Q: What does r²SCAN give for a neutral missing Y atom (v$_{\mathrm{Y}}$) in YB$_{2}$C$_{2}$ [P4/mbm] (40-atom cell)?
A: The mean outward relaxation of the nearest neighbours around the defect is 0.005 Å and the maximum displacement of a host atom from its unrelaxed position is 0.082 Å.

Q: What does r²SCAN give for a neutral Al-on-Cu antisite defect (Al$_{\mathrm{Cu}}$) (next to 6 Al and 4 Cu) in intermetallic ZrCu$_{5}$Al$_{7}$ [C2] (26-atom cell)?
A: The mean outward relaxation of the nearest neighbours around the defect is 0.052 Å and the maximum displacement of a host atom from its unrelaxed position is 0.196 Å.

Q: What does r²SCAN give for a neutral Sn vacancy in Mg4Au2Sn [R-3m] (28-atom cell)?
A: The mean outward relaxation of the nearest neighbours around the defect is -0.123 Å and the maximum displacement of a host atom from its unrelaxed position is 0.248 Å.

Task: estimate the r²SCAN result for a neutral Ni-on-Hf antisite defect (Ni$_{\mathrm{Hf}}$) in Hf$_{2}$CoNi$_{3}$Si$_{4}$ (hafnium cobalt nickel silicide) [P-4m2] (40-atom cell).
Answer: mean outward relaxation of the nearest neighbours around the defect 0.003 Å and maximum displacement of a host atom from its unrelaxed position 0.061 Å

Q: What does GGA-PBEsol give for a neutral Ta vacancy (site 2 of 2) in NaSr2Ta3O9 [P-3m1] (30-atom cell)?
A: The mean outward relaxation of the nearest neighbours around the defect is 0.105 Å and the maximum displacement of a host atom from its unrelaxed position is 0.401 Å.

Task: estimate the r²SCAN result for a neutral Ru-on-Ta antisite defect (Ru$_{\mathrm{Ta}}$) (14-fold site) in intermetallic Ta$_{3}$WRu$_{2}$ [P4/mmm] (24-atom cell).
Answer: mean outward relaxation of the nearest neighbours around the defect 0.003 Å and maximum displacement of a host atom from its unrelaxed position 0.251 Å

Task: estimate the r²SCAN result for a neutral missing Al atom (v$_{\mathrm{Al}}$) in Sc$_{2}$FeAl$_{4}$Si$_{2}$ (scandium iron aluminum silicide) [I4/mmm] (36-atom cell).
Answer: mean outward relaxation of the nearest neighbours around the defect -0.032 Å and maximum displacement of a host atom from its unrelaxed position 0.062 Å

Q: What does GGA-PBEsol give for a neutral missing P atom (v$_{\mathrm{P}}$) (site 3 of 8) in ordered In$_{0.75}$Ga$_{0.25}$P [R3m] (48-atom cell)?
A: The mean outward relaxation of the nearest neighbours around the defect is -0.328 Å and the maximum displacement of a host atom from its unrelaxed position is 0.372 Å.

Q: What does r²SCAN give for a neutral C-on-Si antisite defect (C$_{\mathrm{Si}}$) (4-fold site) in ordered Ge$_{0.5}$Si$_{2}$Sn$_{0.5}$C$_{2}$ [Cm] (30-atom cell)?
A: The mean outward relaxation of the nearest neighbours around the defect is -0.216 Å and the maximum displacement of a host atom from its unrelaxed position is 0.300 Å.

Q: What does r²SCAN give for a neutral missing Zn atom (v$_{\mathrm{Zn}}$) in SrRuZnP (strontium ruthenium zinc phosphide) [P4/nmm] (32-atom cell)?
A: The mean outward relaxation of the nearest neighbours around the defect is 0.242 Å and the maximum displacement of a host atom from its unrelaxed position is 0.242 Å.

Task: estimate the r²SCAN result for a neutral Ir-on-Zn antisite in SrIrCuZn [R3m] (32-atom cell).
Answer: mean outward relaxation of the nearest neighbours around the defect 0.020 Å and maximum displacement of a host atom from its unrelaxed position 0.066 Å

Q: What does r²SCAN give for a neutral missing Ga atom (v$_{\mathrm{Ga}}$) (next to 2 As and 2 P) in ordered In$_{0.4}$Ga$_{0.6}$P$_{0.2}$As$_{0.8}$ [Cm] (30-atom cell)?
A: The mean outward relaxation of the nearest neighbours around the defect is -0.178 Å and the maximum displacement of a host atom from its unrelaxed position is 0.290 Å.